DFT results

With r2SCAN+rVV10, we obtain for KNaIrO4 (space group C2/c) (element: Na) a Vzz(Na) of -0.67 10²¹ V/m², a Na quadrupolar asymmetry parameter ηQ of 0.92, a ²³Na quadrupolar coupling constant of 1.68 MHz and a nuclear quadrupole resonance (NQR) frequency of sodium-23 of 0.95 MHz.